Simulation summary

According to DFT (r2SCAN), a Sc–Li defect pair (Sc$_\text{Hf}$–Li$_\text{i}$) in monoclinic HfO$_2$ (charge state 0) has an average net Bader charge of 2 oxygen atoms at a distance of 1.7 Å from the defect centre of -1.33 e, a Bader effective charge of an individual O atom at a distance of 1.8 Å from the defect center of -1.39 e, a Bader effective charge of an individual O atom at a distance of 2.4 Å from the defect center of -1.35 e, an average net Bader charge of 3 oxygen atoms at a distance of 2.8 Å from the defect centre of -1.32 e, a Bader effective charge of an individual O atom at a distance of 2.9 Å from the defect center of -1.35 e and a Bader effective charge of an individual Hf atom at a distance of 3.0 Å from the defect center of 2.64 e.